rev-vdW-DF2 run on AlH(acac)* on Al–Co-terminated CoAl(110), acac: acetylacetonate finished: shortest interfacial Al–Co bond, adsorbate Al to surface Co = 2.33 angstrom, nearest-neighbour distance from adsorbate Al to surface Al = 2.81 angstrom, shortest interfacial H–Co bond, adsorbate H to surface Co = 1.53 angstrom, longest C-C bond length in the adsorbate = 1.50 angstrom, Al–O bond length in the adsorbate = 1.84 angstrom, longest C–O bond in the adsorbed species = 1.30 angstrom